Calculations on the Fe_Pt defect (next to 3 Ca, 3 In, 1 La and 4 Pt) in CaLaPt4In2 (P-6m2) (1 in 16) with DFT-HSE06 yield a density of states N(E) averaged over approximately EF ± 0.4 eV of 0.387 states/eV per atom, a spin polarization around the Fermi energy of -6.27 % and a largest local magnetic moment (spin contribution) of 3.539 μ_B.

Calculations on CsCl-type PtAl with DFT-r2SCAN (remark: doubtful) yield a density of states N(E) averaged over approximately EF ± 0.4 eV of 0.326 states/eV per atom.

Calculations on the Sn_Sb defect (9-fold site) in BaPd6Sb4 (P-6m2) (1 in 12) with OFR2 yield a density of states N(E) averaged over approximately EF ± 0.4 eV of 0.500 states/eV per atom.

Calculations on La8Ag6CuAu (I4/mmm) with DFT-r2SCAN yield a density of states N(E) averaged over approximately EF ± 0.4 eV of 0.938 states/eV per atom and an alloy formation enthalpy from the P4/mmm parent compounds La4Ag3Cu and La4Ag3Au of 0.631 meV per atom.